Simulation summary

DFT (r2SCAN) predicts that CaNi2Sn2 [No. 129] has an atomic volume of 20 Å³ per atom.